formula  case  theory  remark  integrated spin magnetization in the atom's Voronoi volume [electrons]  Np↑ − Np↓ in the atom's PAW sphere [electrons]  d-orbital spin population in the atom's PAW sphere [electrons]
m-HfO2  defect pair of a substitutional Ba impurity at the Hf site and a substitutional Ba impurity at the Hf site, charge -1, spin 1/2, about C1 symmetry, nucleus: Hf with 8 O at 2.12 to 2.32 Å, 2.32 Å from the atom with the most spin  DFT-HSE06  this charge is never the stable one  -0.011  -0.001  -0.010